Calculated properties

The initial uptake of isopropoxodimethylaluminium after the inhibitor (dimethylamino)trimethylsilane (100 Pa; a layer with a one-molecule gap in each cell wherever it stays) on bare W(110) versus amorphous SiO2 with 4.1 OH per nm² (precursor at 10 Pa) was studied in transition-state theory on r²SCAN+rVV10 (no better than guessing on published processes) (remark: this method missed its lab check on sticking probabilities; first steps on ideal surfaces, not a film's selectivity; one patch of a glass that a learned potential made; the reference surface relaxed to a lower form; the slab has a lower form; this approach missed its lab check on selectivity; uptake on SiO2 is rough; uptake on W(110) may be too high), where its log10 uptake rate on W(110) minus log10 uptake rate on SiO2 at 150 °C equals 0.0 and its log10 uptake rate on W(110) minus log10 uptake rate on SiO2 at 250 °C equals 0.3.